DFT results

RPBE//r²SCAN+rVV10 run on bare Ru(0001), reaction C3H4F3S* → C3H4F3* + S* at a full inhibitor layer of CF3C2H4SH (bound by CF3C2H4SH → C3H4SF3* + ½ H2; 5.7 per nm²), 1.57 nm² cell (remark: r2SCAN+rVV10 missed its lab check on layers' densities and losses; the products may lie far above their lowest places) finished: reaction energy (to the adsorbed products) = 0.72 eV
transition-state theory on rev-vdW-DF2//r²SCAN+rVV10 run on a-HfO2 (6.7 OH/nm²), reaction O-H* + Hf(NMe2)4 → O-Hf(NMe2)3* + HNMe2 (Hf(NMe2)4 = tetrakis(dimethylamido)hafnium) at a full inhibitor layer of (dimethylamino)dimethyl(3,3,3-trifluoropropyl)silane (bound by SiMe2(C2H4CF3)(NMe2) + H* → SiC5H10F3* + C2H7N; 1.7 per nm²), 1.19 nm² surface unit cell, gas-phase pressure of 10 Pa (remark: not checked against measurements; a surface atom is drawn up, over an unknown barrier; from a constrained structure, not a true saddle; one patch of a glass that a learned potential made; the top may be a constrained point on the way into the layer; with estimated vibrations) finished: Arrhenius activation energy of the reaction from the adsorbed state (250 °C) = 0.98 eV, log10 of the rate constant of the reaction from the adsorbed state in s⁻¹ (250 °C) = -0.1, log10 of the reverse rate constant in s⁻¹ (250 °C) = 8.0, log10 of the reaction probability per collision (250 °C) = -14.0
rev-vdW-DF2//r²SCAN+rVV10 run on bare TiN(100), reaction [C3H3N2]* + Ru(tmm)(CO)3 → [C3H3N2]Ru(tmm)(CO)2* + CO (Ru(tmm)(CO)3 = tricarbonyl(trimethylenemethane)ruthenium) at a full inhibitor layer of imidazole (bound by imidazole → C3H3N2* + ½ H2; 3.9 per nm²), less one molecule per cell,, 1.78 nm² cell (remark: not checked against measurements; an unconfirmed saddle) finished: transition-state energy (relative to the separated reactants) = 0.23 eV, activation barrier (from the adsorbed state) = 1.27 eV
transition-state theory on optB88-vdW//r²SCAN+rVV10 run on bare W(110), reaction HfCl4 → HfCl3* + Cl* at a full inhibitor layer of 1-hexene (bound by BuCHCH2 → C6H11* + ½ H2; 3.4 per nm²), less one molecule per cell,, 1.48 nm² cell, gas at 10 Pa (remark: not checked against measurements; from a constrained structure, not a true saddle; the inhibitors move aside, over an unknown barrier; the top may be a constrained point on the way into the layer; with estimated vibrations) finished: Arrhenius activation energy of the reaction from the adsorbed state (250 °C) = 0.22 eV